Calculations on hydrogen at an interstitial site (Hᵢ) in CsErZnSe₃ (Cmcm, orthorhombic) with r²SCAN+rVV10, against HSE06's band edges (remark: 4f levels left out) yield a deepest defect transition level, from the nearer of the VBM and CBM of 1.37 eV, a donor CTL below the CB minimum of 1.37 eV and an acceptor ionization energy of 1.68 eV.
Calculations on interstitial H in CsErSiS4 (P212121) with r²SCAN+rVV10, against HSE06's band edges (remark: 4f levels left out) yield a deepest defect transition level, from the nearer of the VBM and CBM of 1.52 eV, a donor CTL below the CB minimum of 1.52 eV and an acceptor ionization energy of 2.45 eV.
Calculations on a substitutional sodium impurity at the mercury site (Na(Hg)) in Hg₃TeO₆ (Ia3̄, cubic) with r²SCAN, against HSE06's band edges yield a deepest defect transition level, from the nearer of the VBM and CBM of 0.87 eV and an acceptor transition level of the dopant relative to the valence-band maximum of 0.87 eV.
With r²SCAN, against HSE06's band edges, we obtain for hydrogen at an interstitial site (Hᵢ) in RbBa₃(N₃)Te₃ (P2/m, monoclinic) a deepest defect transition level, from the nearer of the VBM and CBM of 1.12 eV, a donor CTL below the CB minimum of 1.12 eV and an acceptor ionization energy of 1.27 eV.
Calculations on interstitial H in Er2CdS4 (Fd-3m) with r²SCAN, against HSE06's band edges (remark: 4f levels left out) yield a deepest defect transition level, from the nearer of the VBM and CBM of 0.08 eV, a donor CTL below the CB minimum of 0.08 eV and an interstitial hydrogen acceptor energy EA − EV of 1.93 eV.